First-principles data

Crystal, Space group, System, Method, Remark, Result
baddeleyite (ZrO2), -, "substitutional arsenic on the zirconium site, charge +1, atom: O with 1 As at 1.87 Å and 2 Zr at 2.11 Å, 1.9 Å from the defect", PBEsol ΔSCF on r²SCAN geometries, such values missed their lab check, core-level O 1s binding-energy shift (relative to the same site in the perfect crystal) 0.80 eV; core-level O 1s binding-energy shift (relative to the mean over O's sites in the perfect crystal) 0.58 eV
AlN(10-10) slab with each top Al terminated by a single OH and each top N by a single H, -, "O atom (in ClMoO2; bonded to Mo; one of 2 alike) of the adsorbed product of the step O-H* + MoO2Cl2 → O-MoO2Cl* + HCl, 1.08 nm⁻² coverage", PBEsol ΔSCF on r²SCAN+rVV10 geometries, "not checked against measurements; the surface is metastable, as it has a lower form; the product may have lower forms", core-level O 1s binding-energy shift (relative to O bonded to Mo in gaseous MoO2Cl2) -2.74 eV
rutile TiO2, P42/mnm, "vacant oxygen site, charge +2, atom: O with 3 Ti at 1.78 to 1.98 Å, 4.0 Å from the defect", r²SCAN ΔSCF, such values missed their lab check, core-level O 1s binding-energy shift (relative to the perfect crystal) 0.63 eV; initial-state part of the O 1s shift (relative to the perfect crystal) 0.45 eV; final-state (screening) part of the O 1s shift (relative to the perfect crystal) 0.18 eV
α-quartz SiO2, P3221, "zirconium–oxygen defect pair (Zr_Si–O_i), charge 0, atom: O with 1 O at 1.52 Å and 1 Zr at 2.04 Å, part of the defect", r²SCAN ΔSCF, "such values missed their lab check; less sure, as charge may have moved towards the hole", core-level O 1s binding-energy shift (relative to the perfect crystal) 0.26 eV; final-state (screening) part of the O 1s shift (relative to the perfect crystal) -1.00 eV
amorphous InGaZnO4 of low density (5.24 g/cm³), -, "O atom (neighbours Ga at 1.81 Å (which has 4 O), Zn at 1.93 Å (5 O), In at 2.20 Å (4 O); 2.78 Å from the defect) at interstitial H (charge -1; as H on metal; nearest metals In at 1.8 Å, In at 2.8 Å, Ga at 3.0 Å, Zn at 3.2 Å and In at 3.3 Å)", LAK ΔSCF on r²SCAN geometries, "not checked against measurements; a learned potential made the glass; usually not the lowest form at this charge; includes a lasting rearrangement of the glass; without the cell's charged background, about 0.2 eV higher per unit of positive charge", core-level O 1s binding-energy shift (relative to its element's mean in the defect-free film) -0.46 eV
m-HfO2, -, "substitutional gold on the hafnium site, charge +1, atom: O with 1 Au at 1.98 Å and 2 Hf at 2.10 to 2.13 Å, 2.0 Å from the defect", r²SCAN ΔSCF, "such values missed their lab check; less sure, as charge may have moved towards the hole", core-level O 1s binding-energy shift (relative to the same site in the perfect crystal) 0.97 eV; core-level O 1s binding-energy shift (relative to the mean over O's sites in the perfect crystal) 0.73 eV; final-state (screening) part of the O 1s shift (relative to the same site in the perfect crystal) -0.71 eV
adsorbate-free CoSi2(111) cut to expose an intact Si-Co-Si sandwich layer, -, "O atom (bonded to C, and to Si of the surface) of intact adsorbed HCOOH, 0.91 nm⁻² coverage", RPBE ΔSCF on r²SCAN+rVV10 geometries, "not checked against measurements; at best metastable, as a reacted form is lower", "core-level O 1s binding-energy shift (relative to O bonded to C in gaseous HCOOH, after adding the adsorbate-free surface's work function) -0.76 eV"
SiO2 on polar 4H-SiC surfaces, -, O atom (bonded to 2 Si at 1.59 to 1.63 Å with an angle of 127°; 1.6 Å from the defect's centre; 2.8 Å into the amorphous SiO2 from the interface at the Si face (0001) of 4H-SiC) at a Si dangling bond (backed by three O) (charge +1; 4.3 Å into the amorphous SiO2 from the interface at the Si face (0001) of 4H-SiC) in a stack, PBEsol ΔSCF on HSE06 geometries, atoms' shifts narrowly missed their lab check; one small model of the interface, core-level O 1s binding-energy shift (relative to the same atom without the defect) 1.49 eV; initial-state part of the O 1s shift (relative to the same atom without the defect) 1.41 eV; final-state (screening) part of the O 1s shift (relative to the same atom without the defect) 0.08 eV